First-principles data

| compound | case | functional | remark | quadrupole coupling C_Q of ¹⁷O [MHz] |
|---|---|---|---|---|
| amorphous InGaZnO₄ | O atom (bonded to 1 In and 2 Ga; 3.47 Å from the defect) at interstitial H (charge -1; as H on metal; nearest metals Zn at 1.7 Å, Zn at 1.7 Å, Ga at 2.8 Å, Zn at 3.4 Å and Ga at 3.5 Å) | LAK on r²SCAN geometries | such values missed their lab check; a learned potential made the glass; usually not the lowest form at this charge; includes a lasting rearrangement of the glass | 4.78 |